Crystal & Space group & Case & Functional & Average net Bader charge of 2 oxygen atoms at a distance of 1.9 Å from the defect centre [e] & O Bader charge (one atom, 2.0 Å from the defect center) [e] & Average net Bader charge of 2 oxygen atoms at a distance of 2.1 Å from the defect centre [e] & Average net Bader charge of 2 oxygen atoms at a distance of 2.3 Å from the defect centre [e] & Zr Bader charge (one atom, 3.3 Å from the defect center) [e] & Average net Bader charge of 2 zirconium atoms at a distance of 3.4 Å from the defect centre [e] \\
\hline
monoclinic ZrO2 & P21/c & Ti on Zr's site, charge 0 & r²SCAN & -1.23 & -1.25 & -1.33 & -1.33 & 2.66 & 2.66 \\